{"formula": "YIr2Si2", "sg": "I4/mmm", "case": "(001) surface", "xc": "DFT (r2SCAN)", "work function [eV]": 2.84}
{"formula": "ScHf3", "sg": "P63/mmc", "case": "(21-30) surface", "xc": "DFT (r2SCAN)", "work function [eV]": 3.35}
{"formula": "Ir2DySi2", "sg": "P4/nmm", "case": "(101) surface", "xc": "DFT (r2SCAN)", "work function [eV]": 3.75}
{"formula": "CrHfB4", "sg": "Cmmm", "case": "(010) surface", "xc": "DFT-PBEsol", "work function [eV]": 4.54}
{"formula": "MgCoNi", "sg": "Imma", "case": "(011) surface", "xc": "DFT (r2SCAN)", "work function [eV]": 3.42}
{"formula": "ZrY2N3", "sg": "P-3m1", "case": "(10-12) surface", "xc": "DFT-PBEsol", "work function [eV]": 2.08}
{"formula": "Sc7Sn3N2", "sg": "I4/mmm", "case": "(001) surface", "xc": "DFT (r2SCAN)", "work function [eV]": 3.54}
{"formula": "In2RuLi", "sg": "Fm-3m", "case": "(110) surface", "xc": "DFT-PBEsol", "work function [eV]": 4.28}
{"formula": "SnLaO", "sg": "P4/nmm", "case": "(102) surface", "xc": "r²SCAN+rVV10", "work function [eV]": 2.99}
{"formula": "ZrGe", "sg": "Cmcm", "case": "(101) surface", "xc": "DFT (r2SCAN)", "work function [eV]": 4.13}
{"formula": "Al9Rh3Nd2", "sg": "Cmcm", "case": "(010) surface", "xc": "DFT-PBEsol", "work function [eV]": 3.45}
{"formula": "CuS2Br6", "sg": "P-1", "case": "(-111) surface", "xc": "r²SCAN+rVV10", "work function [eV]": 5.58}
{"formula": "PtHf3N", "sg": "Cmcm", "case": "(023) surface", "xc": "DFT (r2SCAN)", "work function [eV]": 4.04}
{"formula": "GaV5C2", "sg": "Immm", "case": "(103) surface", "xc": "DFT (r2SCAN)", "work function [eV]": 4.93}
{"formula": "Ta3Li2N5", "sg": "C2/m", "case": "(20-1) surface", "xc": "DFT (r2SCAN)", "work function [eV]": 3.23}
{"formula": "A15 IrMo3", "case": "(100) surface", "xc": "DFT (r2SCAN)", "work function [eV]": 4.50}